Computed values

1. amorphous InGaZnO4, O atom (bonded to 2 In and 1 Ga; 2.29 Å from the defect) at interstitial H (charge +1; as a hydroxyl; nearest metals Zn at 2.2 Å, Zn at 2.4 Å, In at 2.5 Å, Ga at 2.7 Å and Ga at 2.8 Å): LAK on r2SCAN geometries (remark: such values missed their lab check; a learned potential made the glass) ¹⁷O quadrupolar coupling constant C_Q 5.52 MHz